According to r2SCAN, Hf2GeO6 [I41/a] has a ΔEf of -3.13 eV atom⁻¹.
According to r2SCAN, magnesium nickel copper boride (Mg₂Ni₅CuB) [I4mm] has a ΔEf of -0.22 eV atom⁻¹.